DFT results

Q: What does LAK + Boltzmann transport with a constant mean free path give for SnZnCa (space group #186) (crystal structure from r2SCAN) (remark: the same calculation in r2SCAN missed its lab check; the mean Hall coefficient's sign depends on the scattering that is assumed)?
A: The 295 K ordinary Hall coeff. (low field, B along a, − for electrons, + for holes) is -1.60 ×10⁻¹⁰ m³/C, the RH (ordinary, B → 0, B ∥ c, T = 295 K, negative if electron-like) is -16.7 ×10⁻¹⁰ m³/C and the ordinary Hall coefficient R0 in the weak-field limit at 295 K, averaged over directions (negative for electron-like carriers) is -6.64 ×10⁻¹⁰ m³/C.

Q: What does r2SCAN+rVV10 give for rutile TiO2 with 1 Al for Ti and 1 interstitial Li in 16 formula units (lowest arrangement found, stress-free, space group Cm, the ideal rutile cell's axes a ≤ b) (remark: not checked against measurements; the rutile cell can't hold a distortion that may lower it)?
A: The unit cell parameter a is 4.571 Å, the cell parameter along the b axis is 4.635 Å, the c-axis length is 2.937 Å, the volume per formula unit is 31.12 Å3 and the largest deviation of α, β or γ from 90° is 0.4 deg.

Task: estimate the r2SCAN on HSE06 geometries result for F on O's site next to Sn on Si's site in α-quartz SiO2 (space group P3221) (charge 0, spin 1/2, about C1 symmetry, nucleus: O with 1 Si at 1.59 Å and 1 Sn at 1.93 Å, 1.93 Å from the atom with the most spin) (remark: in a test radical the isotropic part was over 25% off the all-electron value).
Answer: isotropic hyperfine interaction with the oxygen-17 nucleus -82.6 MHz and anisotropic ¹⁷O hyperfine coupling constant b (A∥ = a + 2b) -18.1 MHz

Q: What does r2SCAN+rVV10 give for wz-Al0.67Sc0.33N with a cation-site Y concentration of 8.33% ((0001) film, biaxial strain ε = 0%, one quasi-random cation arrangement in an Al28Sc16Y4N48 cell)?
A: The average Bader charge of Al is 2.49 e, the average Bader charge of Sc is 1.88 e, the average Bader charge of Y is 1.96 e and the average Bader charge of N is -2.24 e.